First-principles data

## TaRb3S2Se2 (space group Fmm2, orthorhombic)
PBEsol results
mh* (harmonic average over directions): 1.289 m_e
Voigt–Reuss–Hill shear modulus: 6.53 GPa
E_Hill: 17.29 GPa
Voigt-Reuss-Hill Poisson ratio ν_VRH: 0.323
longitudinal sound velocity vl (polycrystalline): 2.475 km s⁻¹

## ZrGeO4 (space group Cmmm, orthorhombic)
LDA (VWN) results
mh* (harmonic average over directions): 1.672 m_e

## K4H4Te3S (space group P1)
PBEsol results
mh* (harmonic average over directions): 1.238 m_e
Voigt–Reuss–Hill shear modulus: 5.86 GPa
E_Hill: 15.55 GPa
highest phonon frequency at q = 0 for the cell used in the calculation: 3983 cm⁻¹
enthalpy of mixing ΔH_mix from the P1 end members KHTe and KHS: 10.79 meV/atom
Voigt-Reuss-Hill Poisson ratio ν_VRH: 0.327

## Zn8SeTe7 (space group P-4m2, tetragonal)
TASK results
mh* (harmonic average over directions): 0.270 m_e